* triclinic Ni5Sr5NaO15 in P1: r2SCAN+U density 5.19 g/cm³
* trigonal Ti2MnGeO6 in P-3: r2SCAN+U density 4.16 g/cm³, energy above competing phases 49 meV/atom
* rhombohedral YAlB2O6 in R-3: r2SCAN+U density 3.98 g/cm³
* monoclinic Mn5Sc2 in C2: r²SCAN density 5.13 g/cm³, energy above competing phases 19 meV/atom, cohesive energy 3.56 eV/atom, states at Fermi level 0.54 per eV per atom
* tetragonal GaPtNi6 in P4/mmm: GGA-PBEsol density 11.23 g/cm³, energy above competing phases 45 meV/atom, states at Fermi level 1.63 per eV per atom
* orthorhombic OsCrO4 in Pnc2: r²SCAN density 8.30 g/cm³, cohesive energy 5.49 eV/atom
* monoclinic SnIn2O5 in Cc, nonmagnetic calculation: r²SCAN density 6.98 g/cm³, cohesive energy 4.59 eV/atom
* Ta2CuB2 in C2/m: r²SCAN density 13.18 g/cm³, energy above competing phases 34 meV/atom, cohesive energy 7.11 eV/atom, states at Fermi level 0.22 per eV per atom
* tetragonal In7Si2 in P4/mmm: r²SCAN density 6.53 g/cm³, cohesive energy 2.77 eV/atom, states at Fermi level 0.41 per eV per atom
* Zr2Si in P-62m: r²SCAN density 5.88 g/cm³, cohesive energy 6.12 eV/atom, states at Fermi level 0.557 per eV per atom; vs observed: Zr2Si (tetragonal, I4/mcm): density = 5.99 g/cm³ (theoretical density)
* NiFeHfO5 in Pca21: r2SCAN+U density 7.07 g/cm³, energy above competing phases 61 meV/atom
* trigonal Ga3PdFe in P3m1: r²SCAN density 7.99 g/cm³, energy above competing phases 80 meV/atom, cohesive energy 3.70 eV/atom, states at Fermi level 0.36 per eV per atom